Calculations on AlAg5Co (No. 107) with DFT (PBEsol) yield an average DOS within approximately ±0.2 eV of the Fermi level of 0.649 states/eV per atom, a near-EF spin polarization of -54.69 % and a largest atomic spin magnetic moment of 1.751 μB.
With r2SCAN meta-GGA, we obtain for InCdLiTe2Se (No. 8) a V/N of 31.5 Å3/atom.